{"compound": "Y₂Te₂Se", "system": "isolated sheet, 2L, θ = 180°, Te atop Y", "method": "PBE+D3(BJ)", "interlayer binding energy of the bilayer [J m-2]": 0.365}
{"compound": "WMoSeSTe₂", "space_group": "P3m1", "system": "superlattice, 2/2 stacking", "method": "HSE06@PBE", "calculated energy gap [eV]": 0.7}
{"compound": "ZrTi", "space_group": "P-6m2", "system": "3 + 3 superlattice", "method": "DFT-PBEsol", "electronic density of states near the Fermi level (within about 0.4 eV) [states/eV per atom]": 1.205}
{"compound": "ZrS2", "system": "sheet", "method": "PBE+D3(BJ)", "a-axis lattice constant [Å]": 3.647, "average distance from each atom to its closest neighbor [Å]": 2.562, "vertical height h between the lowest and highest atoms [Å]": 2.920}
{"compound": "PtCoSi2", "space_group": "Pmc21", "method": "DFT-PBEsol", "remark": "doubtful: it includes the strain energy of another functional's geometry", "formation energy per atom [eV atom⁻¹]": -0.7}
{"compound": "MoSe₂", "system": "isolated sheet", "method": "PBE+SOC", "CBM depth below vacuum [eV]": 3.8}
{"compound": "ordered Ta₀.₅Nb₀.₅N", "space_group": "Imm2", "system": "superlattice, 1/1 stacking", "method": "DFT (LDA)", "remark": "doubtful: it includes the strain energy of another functional's geometry", "formation energy per atom [eV atom⁻¹]": -1.8}
{"compound": "ordered Mo₀.₅W₀.₅O₃", "space_group": "P2₁/m", "system": "superlattice, 2/2 stacking", "method": "DFT-r2SCAN", "calculated energy gap [eV]": 0.5}
{"compound": "Ga2SeS", "system": "sheet, two layers, turned 180°, S over a hollow", "method": "HSE06@PBE", "calculated energy gap [eV]": 2.5}
{"compound": "InSe", "system": "isolated sheet, bilayer, 0° twist, Se atop In", "method": "r²SCAN+rVV10", "calculated energy gap [eV]": 1.5}
{"compound": "HfSSe", "system": "isolated sheet", "method": "DFT (LDA)", "remark": "doubtful", "CBM depth below vacuum [eV]": 5.3}
{"compound": "Y₂In", "space_group": "P6₃/mmc", "method": "LAK", "calculated energy gap [eV]": 0.0}
{"compound": "GaSe", "system": "isolated sheet, bilayer, 0° twist, Se atop Se", "method": "DFT (LDA)", "calculated energy gap [eV]": 1.5}
{"compound": "Bi2FeRuO6", "space_group": "R3", "system": "1 + 1 superlattice", "method": "DFT-HSE06", "remark": "doubtful", "maximum atom-resolved spin moment [μ_B]": 4.139}
{"compound": "MoSTe", "system": "isolated sheet, bilayer, 0° twist, S atop Te", "method": "DFT-HSE06", "calculated minimum direct energy gap [eV]": 0.728}
{"compound": "In₂AlGaSb₄", "space_group": "R3m", "system": "superlattice, 2/2 stacking", "method": "DFT-PBE", "volume per atom [Å3/atom]": 33}